SCAN gives HgRbTlTe (#216) an average volume per atom of 35.5 Å3/atom.